Simulation summary

With DFT (r2SCAN), we obtain for Rh2Ga2Cu3YO12 in Pn-3, No. 201 a net magnetic moment μ of 0.00 μ_B/atom.